We ran GGA-PBEsol on a neutral Al vacancy (site 3 of 3) in GaAlO3 (Cm) (30-atom cell, from the pure elements) and found that its E_form is 11.6 eV.

We ran GGA-PBEsol on CoAl3 (P-3m1) and found that its DOS within ~0.2 eV of EF is 0.592 states/eV per atom, its mean magnitude of the group velocity on the Fermi surface is 4.058 10⁵ m/s, its spin polarisation in the vicinity of the Fermi level is -16.33 %, its isotropic shear modulus μ (Hill approximation) is 43.31 GPa, its VRH Young's modulus is 115.0 GPa and its second-order elastic constant C11 is 171.2 GPa.

We ran r²SCAN on Cu9Al2Ge (P4/mmm) and found that its lattice constant a is 3.643 Å and its c-axis length is 10.99 Å.

When LuPdAl(10-10) surface (P-62m) (6.2-Å-thick slab) is calculated with HSE (remark: doubtful: it includes the strain energy of another functional's geometry), the surface energy σ is 1.6 J m⁻².

We ran GGA-PBEsol on ordered In0.8Al0.2P0.6Sb0.4 (Imm2) and found that its mean atomic volume is 28 A^3/atom.

We ran PET-OMat-S (machine-learned potential) on La5Zn4Al(110) surface (P4/mmm) (10.4-Å-thick slab) and found that its surface energy σ is 0.6 J m⁻².

When ordered Sn0.5Ge0.5Se2(101) surface (P-42c) (10.1-Å-thick slab) is calculated with r²SCAN, the CBM depth below vacuum is 4.5 eV.

When MnCoAlB2(010) surface (Amm2) (8.7-Å-thick slab) is calculated with HSE, the computed electronic band gap is 0.0 eV.

We ran GGA-PBEsol on CdInPSe(11-20) surface (R3m) (6.3-Å-thick slab) and found that its surface energy σ is 0.5 J m⁻².

We ran GGA-PBEsol on TaMnPt2 (I4/mmm) and found that its lattice constant a is 3.860 Å, its c-axis length is 7.894 Å, its theoretical density is 17.68 g/cm³, its mean nearest-neighbor separation is 2.729 Å and its minimum atomic pair distance r_min is 2.729 Å.

When TaMnFeSn (F-43m) is calculated with r²SCAN (remark: doubtful), the electron effective mass is 1.61 m_0.

We ran r²SCAN on RuSbP (Pmn2_1) (remark: doubtful: the gap is so narrow that the bands may be inverted) and found that its electron effective mass is 0.66 m_0.